Simulation summary

r2SCAN+D3(BJ)+SOC predicts that the (110) surface of RhAuCuZn [F-43m] (4.3 Å film) has a density of states within about 0.2 eV of the Fermi level of 0.510 states/eV per atom.
LDA gives NdRh2P2 [P4/nmm] a density of states within about 0.2 eV of the Fermi level of 1.191 states/eV per atom, a spin polarisation near the Fermi level of 60.87 % and a largest spin moment on one atom of 3.516 μB.
HSE gives the (100) surface of USbSe [P4/nmm] (6.1 Å film) a density of states within about 0.2 eV of the Fermi level of 0.213 states/eV per atom and a spin polarisation near the Fermi level of 24.90 %.
r²SCAN predicts that the (010) surface of CaGa4 [C2/m] (6.1 Å film) has a density of states within about 0.2 eV of the Fermi level of 0.274 states/eV per atom.
AM05 gives the (001) surface of Ta2Nb2Ru [I4/mmm] (16.3 Å film) a density of states within about 0.2 eV of the Fermi level of 1.310 states/eV per atom.
GGA-PBEsol predicts that Co8Cu [I4/mmm] has a density of states within about 0.2 eV of the Fermi level of 1.031 states/eV per atom, a spin polarisation near the Fermi level of -68.98 %, a shear modulus (Hill average) of 106.5 GPa, a Young's modulus (Hill average) of 277.1 GPa, an elastic constant C11 of 412.8 GPa and an elastic constant C12 of 95.53 GPa.
r2SCAN+rVV10+SOC predicts that the (110) surface of Y5Sc4Rh4 [I4/m] (8.3 Å film) has a density of states within about 0.2 eV of the Fermi level of 1.165 states/eV per atom.
EV93 predicts that the (010) surface of Hf5Zn [Cmmm] (12.9 Å film) has a density of states within about 0.2 eV of the Fermi level of 1.339 states/eV per atom.
HISS predicts that the (010) surface of Sc2IrCoGa4 [Amm2] (4.1 Å film) has a density of states within about 0.2 eV of the Fermi level of 0.571 states/eV per atom.
r²SCAN predicts that a thin film exposing the (100) face of Mg4CuZn (about 13 Å thick, with In for the outermost Mg) has a density of states within about 0.2 eV of the Fermi level of 0.359 states/eV per atom.
r²SCAN predicts that the (0001) surface of CuZnAs [P-3m1] (21.6 Å film) has a density of states within about 0.2 eV of the Fermi level of 0.401 states/eV per atom.
WC gives the (010) surface of Mg4La2PtPd [Amm2] (4.3 Å film) (remark: doubtful) a density of states within about 0.2 eV of the Fermi level of 0.594 states/eV per atom.